ordered AcLuTe₀.₅S₂.₅ (space group No. 38)
functional: HSE06
average distance from Te to its 2 nearest neighbors: 2.939 Å

TeSe₅ (space group No. 5)
functional: PBEsol
average distance from Te to its 2 nearest neighbors: 2.662 Å
average distance from Se to its 2 nearest neighbors: 2.497 Å

Na₂Al₂PoTe₃ (space group No. 42)
functional: r2SCAN
average distance from Te to its 2 nearest neighbors: 2.648 Å